First-principles data

W diffusion along the Σ13 (31-40)[0001] symmetric tilt grain boundary in hcp Ru
functional: RPBE
remark: the same calculation in r2SCAN missed its lab check
Em of the substitutional W–Ru vacancy pair along [0001]: 1.50 eV
Em of the substitutional W–Ru vacancy pair along [5-720]: 1.57 eV
Em of the W interstitial/interstitialcy along [0001]: 0.78 eV